Calculated properties

Task: estimate the HISS result for a complex of a carbon monovacancy and titanium replacing silicon (VC–TiSi) in 4H-silicon carbide (on the hexagonal site of C and the quasi-cubic site of Si, net spin 0 μB at charge +2 and 1 μB at charge +1) (remark: such values missed their lab check).
Answer: vertical photoluminescence energy for electron capture at charge +2 2.10 eV, vertical photoionisation energy for electron release from charge state +1 3.01 eV, Eem for hole capture at q = +1 (vertical, if radiative) 0.67 eV and vertical hole photoionization energy of the defect in charge state +2 1.58 eV

Task: estimate the HSE06 on r2SCAN geometries result for an O atom (bonded to 2 Ga and 1 Zn; 3.37 Å from the defect) at an O vacancy (charge +2; the missing O was bonded to 1 In and 2 Zn; nearest metals Zn at 2.6 Å, Zn at 2.7 Å, In at 3.1 Å, Zn at 3.5 Å and Ga at 3.6 Å) in melt-quenched amorphous InGaZnO4 (quench rate 270 K/ps) (remark: such values missed their lab check; a learned potential made the glass; includes a lasting rearrangement of the glass; the sign means little, as η is near 1).
Answer: ¹⁷O quadrupole coupling constant (C_Q) 3.64 MHz

Task: estimate the r2SCAN-D4//ωB97X-D3(BJ) result for dissociative electron attachment to gas-phase SiH2(OH2) giving SiH(OH2)⁻ (a weakly bound complex of fragments) + H (remark: not checked against measurements).
Answer: thermochemical onset at 0 K 1.93 eV

Task: estimate the PBEsol ΔSCF on r2SCAN+rVV10 geometries result for a C atom (bonded to 3 H and In, and to Mo of the surface) of intact adsorbed InMe3 on adsorbate-free Mo(110) (coverage 0.89 per nm²) (remark: its lab check passed, but had no case like this; partly dissociated, with a bond stretched by over 18%; at best metastable, as a reacted form is lower).
Answer: binding energy Eb of the carbon 1s level with respect to the Fermi energy after calibration to one experimental line 283.24 eV

Q: What does r2SCAN ΔSCF on HSE06 geometries give for a Si atom (bonded to 1 O at 1.65 Å, 2 Si at 2.34 to 2.38 Å and 1 Ge at 2.41 Å; 1.0 Å into the Si0.75Ge0.25 from the interface) in a stack of SiO2 on Si0.75Ge0.25(110) strained to Si (remark: atoms' shifts narrowly missed their lab check; one small model of the interface; the frozen core made Si's shifts 12% too large in test molecules)?
A: The Si 2p core-level shift with respect to the mean binding energy in the Si0.75Ge0.25 interior is 0.84 eV.

Task: estimate the HSE06-D3(BJ)//r2SCAN+rVV10 result for RuO4 adsorbed on a full inhibitor layer of pivalic acid (bound by tBuCOOH + OH* → C5H9O2* + H2O; 2.8 per nm²) on amorphous SiO2 with 4.1 OH per nm² (1.45 nm² cell) (remark: not checked against measurements; one patch of a glass that a learned potential made; the slab has a lower form).
Answer: non-dissociative adsorption energy (negative if bound) -0.59 eV

Q: What does RPBE on r2SCAN+rVV10 geometries give for one Hf atom on free-standing monolayer 1H-WS2 with two neighbouring empty S columns (remark: not checked against measurements; leaving the opening costs more)?
A: The through-plane migration barrier across the sheet from the landing site is 3.57 eV.

Task: estimate the HSE06 result for a nitrogen interstitial defect (N_i) in monoclinic gallia (charge +2, spin 1/2, about C1 symmetry, nucleus: N with 2 O at 1.30 to 1.35 Å and 1 Ga at 1.98 Å, part of the defect and with the most spin).
Answer: isotropic hyperfine parameter A_iso of ¹⁴N 44.5 MHz, ¹⁴N anisotropic hyperfine constant b (A∥ = a + 2b) 39.5 MHz, e²Qq/h (¹⁴N) 4.97 MHz, nuclear quadrupole coupling asymmetry η 0.40, Voronoi spin population of the atom 0.633 electrons and spin-up minus spin-down s occupation in the atom's PAW sphere 0.023 electrons